First-principles data

crystal	symmetry	case	method	remark	result
zinc-blende GaAs	-	silicon–silicon complex (Si_As–Si_Ga)	HSE06	shallow levels aren't counted	lowest-energy charge state throughout the bandgap 0 e
V₆O₁₃(100)	C2/m	terminated by half a layer of O over O and V	r2SCAN	-	direction-averaged surface stress (tensile positive) -0.2 N/m
Ba₃Zr₂MoO₉(201̄)	C2/m	terminated by Zr₂MoO₆ over Ba₃O₃ and, on the other side, terminated by Ba₃O₃ over Zr₂MoO₆	r²SCAN+U	-	γ_avg 1.15 J m-2; E_SS − E_V (filled surface states) 0.23 eV; isotropic part of the mean tensile surface stress 1.2 N/m
Cu₂InAlS₄	I4̄2m	chromium on the copper site (Cr_Cu)	r²SCAN with HSE06 band edges	-	number of unpaired electrons (q = +1) 4; number of unpaired electrons (q = 0) 5
Sr₂ZnTeO₆(001)	C2/m	terminated by half a layer of Zn over O	r2SCAN	-	specific surface energy 1.09 J m-2
Cu2In2Se3S	C2	(20-1) surface, ending in Cu over S, from the bulk band edges	r2SCAN	-	ionization energy 5.20 eV
KI₄	P1	-	r²SCAN+rVV10	-	d_interlayer (bulk) 8.14 angstrom; minimum interlayer atom–atom distance 4.22 angstrom
CdSe₁₋ₓTeₓ (x = 0.625)	P6₃mc	random substitutional alloy	r²SCAN+rVV10	-	formation energy -0.58 eV per atom
InGaZnO₄	P2/m	aluminum on the zinc site (Al_Zn), an ordered alloy	HSE06	shallow levels aren't counted	lowest-energy charge state throughout the bandgap 1 e
Nd₂BiO₂	I4/mmm	-	r2SCAN	-	DOS at the Fermi level (SOC included) 0.16 per eV per atom
Sr₂CaBN₃	P4/mmm	lithium on the strontium site (Li_Sr)	r²SCAN with HSE06 band edges	further charges may be stable	number of unpaired electrons (q = 0) 1; number of unpaired electrons (q = -1) 0.00
Mn₅SiB₂	I4/mcm	single copper impurity atom	r2SCAN	it replaces Mn; with a chemical potential of -0.09 eV for the replaced atom	solution energy relative to the elemental solute 0.60 eV
Sr₄Bi₂O(101)	I4/mmm	terminated by Sr over Bi, from the bulk band edges	HSE06	-	ionization energy 2.91 eV
AgBi₂SbS₆(011̄2)	R3	terminated by S over S and Bi and, on the other side, terminated by Ag over 2 S	r²SCAN+rVV10	-	γ_avg 0.48 J m-2; isotropic part of the mean tensile surface stress 0.0 N/m
CdZn₄Se₅	I4̄m2	vacant selenium site (Va_Se), site 4f at 0 0.5 0.06	DD-RSH-CAM	further charges may be stable	(0/+2) transition level above the valence band 1.28 eV; (0/+2) transition level below the conduction band 1.42 eV
low quartz (SiO₂)	-	arsenic–arsenic complex (As_Si–As_Si)	HSE06	the host may rearrange around As_Si–As_Si(-2)	metastable (-2/-1) double acceptor level above the valence band 4.79 eV; metastable (-2/-1) double acceptor level below the conduction band 2.99 eV